Ru2NiAl (space group P4/mmm, No. 123) / DFT-PBEsol / density of states within about 0.2 eV of the Fermi energy: 0.911 states/eV per atom / Fermi-surface average of v_F: 3.534 10⁵ m/s / modulus of rigidity (Hill average): 121.1 GPa / VRH-averaged elastic modulus E: 312.7 GPa / c11: 458.1 GPa / c12: 84.03 GPa
MnIr3Al2 (space group P-3m1, No. 164), P = 20 GPa / PBEsol+SOC / density of states within about 0.2 eV of the Fermi energy: 0.339 states/eV per atom / maximum local spin moment: 3.265 Bohr magnetons / magnitude of the largest atomic orbital magnetic moment: 0.077 Bohr magnetons
TiNb4 (space group C2/m, No. 12) / DFT-r2SCAN / density of states within about 0.2 eV of the Fermi energy: 1.347 states/eV per atom
Fe7TlN2 (space group P4/mmm, No. 123) / DFT-PBEsol / density of states within about 0.2 eV of the Fermi energy: 0.931 states/eV per atom / spin polarization near the Fermi level: -45.52 % / maximum local spin moment: 2.787 Bohr magnetons / spin-orbit-induced magnetic anisotropy energy (positive for an easy axis): 0.046 meV atom⁻¹ / E_MCA/V (easy axis positive): 0.679 MJ/m³ / orbital part of the moment on the most strongly magnetic element: 0.053 Bohr magnetons